[binary-encounter-Bethe (BEB) theory on Hartree-Fock orbitals with an ωB97M-V threshold] gaseous MoS3, name: molybdenum trisulfide (remark: not checked against measurements; Hartree-Fock's electronic state may differ from DFT's): total electron impact ionisation cross-section at 10 eV = 0.249 Å², total electron impact ionisation cross-section at 12 eV = 1.37 Å², total electron impact ionisation cross-section at 15 eV = 3.95 Å², total electron impact ionisation cross-section at 20 eV = 7.87 Å², total electron impact ionisation cross-section at 30 eV = 12.3 Å², total electron impact ionisation cross-section at 50 eV = 15.3 Å²
[binary-encounter-Bethe (BEB) theory on Hartree-Fock orbitals with an ωB97M-V threshold] gaseous InMe2Cl, name: chlorodimethylindium (remark: not checked against measurements): total electron impact ionisation cross-section at 10 eV = 0.0271 Å², total electron impact ionisation cross-section at 12 eV = 0.453 Å², total electron impact ionisation cross-section at 15 eV = 1.86 Å², total electron impact ionisation cross-section at 20 eV = 4.97 Å², total electron impact ionisation cross-section at 30 eV = 8.97 Å², total electron impact ionisation cross-section at 50 eV = 12.4 Å²
[binary-encounter-Bethe (BEB) theory on Hartree-Fock orbitals with an ωB97M-V threshold] gaseous AlFCl, name: chlorofluoroaluminium (remark: not checked against measurements): total electron impact ionisation cross-section at 10 eV = 0.122 Å², total electron impact ionisation cross-section at 12 eV = 0.372 Å², total electron impact ionisation cross-section at 15 eV = 1.03 Å², total electron impact ionisation cross-section at 20 eV = 2.53 Å², total electron impact ionisation cross-section at 30 eV = 4.65 Å², total electron impact ionisation cross-section at 50 eV = 6.31 Å²
[binary-encounter-Bethe (BEB) theory on Hartree-Fock orbitals with an ωB97M-V threshold] gaseous VO2, name: vanadium dioxide (remark: not checked against measurements; its ionization threshold is unsure; Hartree-Fock's electronic state may differ from DFT's): total electron impact ionisation cross-section at 10 eV = 0.0276 Å², total electron impact ionisation cross-section at 12 eV = 0.119 Å², total electron impact ionisation cross-section at 15 eV = 0.540 Å², total electron impact ionisation cross-section at 20 eV = 1.72 Å², total electron impact ionisation cross-section at 30 eV = 3.44 Å², total electron impact ionisation cross-section at 50 eV = 5.10 Å²
[binary-encounter-Bethe (BEB) theory on Hartree-Fock orbitals with an ωB97M-V threshold] gaseous SiCl(NH2)3, name: triaminochlorosilane (remark: not checked against measurements): total electron impact ionisation cross-section at 10 eV = 0.0500 Å², total electron impact ionisation cross-section at 12 eV = 0.380 Å², total electron impact ionisation cross-section at 15 eV = 1.76 Å², total electron impact ionisation cross-section at 20 eV = 4.51 Å², total electron impact ionisation cross-section at 30 eV = 8.76 Å², total electron impact ionisation cross-section at 50 eV = 12.4 Å²
[binary-encounter-Bethe (BEB) theory on Hartree-Fock orbitals with an ωB97M-V threshold] gaseous Zr(OMe)3(SMe), name: (methanethiolato)trimethoxozirconium (remark: not checked against measurements; Hartree-Fock's electronic state may differ from DFT's): total electron impact ionisation cross-section at 10 eV = 0.419 Å², total electron impact ionisation cross-section at 12 eV = 1.21 Å², total electron impact ionisation cross-section at 15 eV = 3.46 Å², total electron impact ionisation cross-section at 20 eV = 8.05 Å², total electron impact ionisation cross-section at 30 eV = 15.3 Å², total electron impact ionisation cross-section at 50 eV = 21.5 Å²
[binary-encounter-Bethe (BEB) theory on Hartree-Fock orbitals with an ωB97M-V threshold] gaseous GaCl(NMe2), name: chloro(dimethylamido)gallium (remark: not checked against measurements): total electron impact ionisation cross-section at 10 eV = 0.217 Å², total electron impact ionisation cross-section at 12 eV = 0.688 Å², total electron impact ionisation cross-section at 15 eV = 2.05 Å², total electron impact ionisation cross-section at 20 eV = 5.05 Å², total electron impact ionisation cross-section at 30 eV = 9.28 Å², total electron impact ionisation cross-section at 50 eV = 12.8 Å²
[binary-encounter-Bethe (BEB) theory on Hartree-Fock orbitals with an ωB97M-V threshold] gaseous RuH2(CO)2, name: dicarbonyldihydridoruthenium (remark: not checked against measurements; Hartree-Fock's electronic state may differ from DFT's): total electron impact ionisation cross-section at 10 eV = 0.173 Å², total electron impact ionisation cross-section at 12 eV = 0.582 Å², total electron impact ionisation cross-section at 15 eV = 1.83 Å², total electron impact ionisation cross-section at 20 eV = 3.95 Å², total electron impact ionisation cross-section at 30 eV = 7.53 Å², total electron impact ionisation cross-section at 50 eV = 10.6 Å²
[binary-encounter-Bethe (BEB) theory on Hartree-Fock orbitals with an ωB97M-V threshold] gaseous Pd(OAc), name: (acetato)palladium (remark: not checked against measurements; its ionization threshold is unsure; Hartree-Fock's electronic state may differ from DFT's): total electron impact ionisation cross-section at 10 eV = 0.0773 Å², total electron impact ionisation cross-section at 12 eV = 0.356 Å², total electron impact ionisation cross-section at 15 eV = 1.43 Å², total electron impact ionisation cross-section at 20 eV = 3.91 Å², total electron impact ionisation cross-section at 30 eV = 7.78 Å², total electron impact ionisation cross-section at 50 eV = 11.3 Å²
[binary-encounter-Bethe (BEB) theory on Hartree-Fock orbitals with an ωB97M-V threshold] gaseous ZnMeI, name: iodo(methyl)zinc (remark: not checked against measurements): total electron impact ionisation cross-section at 10 eV = 0.267 Å², total electron impact ionisation cross-section at 12 eV = 1.39 Å², total electron impact ionisation cross-section at 15 eV = 3.21 Å², total electron impact ionisation cross-section at 20 eV = 5.93 Å², total electron impact ionisation cross-section at 30 eV = 9.05 Å², total electron impact ionisation cross-section at 50 eV = 11.1 Å²
[binary-encounter-Bethe (BEB) theory on Hartree-Fock orbitals with an ωB97M-V threshold] gaseous InCl2(SMe), name: dichloro(methanethiolato)indium (remark: not checked against measurements): total electron impact ionisation cross-section at 10 eV = 0.0563 Å², total electron impact ionisation cross-section at 12 eV = 0.509 Å², total electron impact ionisation cross-section at 15 eV = 2.37 Å², total electron impact ionisation cross-section at 20 eV = 6.15 Å², total electron impact ionisation cross-section at 30 eV = 11.0 Å², total electron impact ionisation cross-section at 50 eV = 15.1 Å²
[binary-encounter-Bethe (BEB) theory on Hartree-Fock orbitals with an ωB97M-V threshold] gaseous AsEt, name: ethylarsenic (remark: not checked against measurements): total electron impact ionisation cross-section at 10 eV = 0.482 Å², total electron impact ionisation cross-section at 12 eV = 1.27 Å², total electron impact ionisation cross-section at 15 eV = 2.47 Å², total electron impact ionisation cross-section at 20 eV = 4.69 Å², total electron impact ionisation cross-section at 30 eV = 7.65 Å², total electron impact ionisation cross-section at 50 eV = 9.70 Å²